DFT results

diamond cubic elemental silicon (#227), Vac(Si)-H(i) pair, charge 0, spin 1/2, about Cs symmetry, nucleus: Si with 4 Si at 2.36 Å, 5.9 Å from the atom with the most spin, mean of 2 alike by DD-PBE0 on HSE06 geometries (remark: the isotropic part lacks core polarization) => isotropic ²⁹Si hyperfine coupling a -12.2 MHz, axial ²⁹Si hyperfine coupling b (A∥ = a + 2b) -2.05 MHz